Calculated properties

LAK on r²SCAN geometries gives an O atom (bonded to 1 In, 1 Ga and 1 Zn; 3.53 Å from the defect) at interstitial H (charge -1; as H on metal; nearest metals Zn at 1.6 Å, Zn at 1.7 Å, In at 3.3 Å, Zn at 3.4 Å and Zn at 3.4 Å) in InGaZnO4 (amorphous, low density, 5.24 g/cm³) (remark: such values missed their lab check; a learned potential made the glass; usually not the lowest form at this charge) a quadrupole coupling C_Q of ¹⁷O of 4.89 MHz.
HSE gives the Si_Hf defect in zircon-type HfSiO4 (charge +1, spin 1/2, about C1 symmetry, nucleus: O with 1 Si at 1.63 Å and 2 Hf at 2.13 to 2.24 Å, 2.65 Å from the atom with the most spin) (remark: a lower, rearranged state exists) a principal ¹⁷O hyperfine value (smallest in size) of 1.73 MHz, a principal ¹⁷O hyperfine value (middle in size) of 2.01 MHz, a principal ¹⁷O hyperfine value (largest in size) of -18.6 MHz and a core-polarization part of the isotropic ¹⁷O hyperfine coupling of 5.48 MHz.
B3LYP-D4/C-PCM predicts that the fourth intermediate in the aqueous cleavage of the Si-N bond of Si(NH2)3-NHBH2 (a cluster model of SiBN) by HF with H3O⁺ (3 further explicit waters, etchant at 1 mol/L, its parts already together, associative path; at this point: adduct) has a Si-N distance (bond to the leaving group) of 1.815 Å.
r²SCAN+rVV10 predicts that tetragonal (P42/nmc) ZrO2 with Ca on 3.12% of the cation sites and compensating vacancies on 1.56% of the O sites (clamped to the polar phase's (111) plane at +3% biaxial strain, in its own lowest orientation, one quasi-random Zr31CaO63 cell) (remark: not checked against measurements; the tetragonal cell is distorted, and is tetragonal only on average) has a calculated band gap (counting any defect levels) of 4.12 eV.
a collision-limit estimate on CCSD(T)//PBE0-D3(BJ) with Lindemann falloff predicts that the gas-phase reaction SiH3N(CH3)2 → SiH2N(CH3)2 + H (remark: not checked against measurements) has a log10 of an upper bound on the rate constant in s⁻¹ (300 °C, in 100 Pa of N2) of -17.3.
r²SCAN predicts that the (V_Ge–H_i) defect complex in diamond-cubic Ge (expt. lattice, Q = -3) (remark: such values missed their lab check; one k-point can split like atoms by about 0.3 eV) has an initial-state Ge 2p binding-energy shift from the perfect crystal (mean over 2 atoms 4.4 Å from the defect's centre) of -0.75 eV.
LAK on r²SCAN geometries predicts that a hydroxyl's O at interstitial H (charge +1) in amorphous InZnO_x (In/Zn = 1/3) (remark: such values missed their lab check; a learned potential made the glass; some sites include a lasting rearrangement of the glass) has a size of the quadrupole coupling C_Q of ¹⁷O (mean over 15 sites) of 5.02 MHz, a size of the quadrupole coupling C_Q of ¹⁷O (lowest of 15 sites) of 3.51 MHz, a size of the quadrupole coupling C_Q of ¹⁷O (highest of 15 sites) of 6.59 MHz, a scatter (1σ) of the size of the quadrupole coupling C_Q of ¹⁷O (over 15 sites) of 0.99 MHz, a size of the quadrupole coupling C_Q of ¹⁷O (mean over the 3 sites where it's bonded to 1 In and 2 Zn) of 5.66 MHz and a size of the quadrupole coupling C_Q of ¹⁷O (mean over the 9 sites where it's bonded to 3 Zn) of 5.00 MHz.
one-shot HSE06 on r²SCAN+rVV10 orbitals and geometries predicts that a free-standing (010) slab of monoclinic (P21/c) HfO2 with 6 cation layers (1 HF(ads) per side per cell, cell area 26 Å²) (remark: not checked against measurements; sensitive to the arrangement of H; the k-mesh can miss a band edge) has an electron affinity (from the bulk band edge, mean of both faces) of 2.85 eV.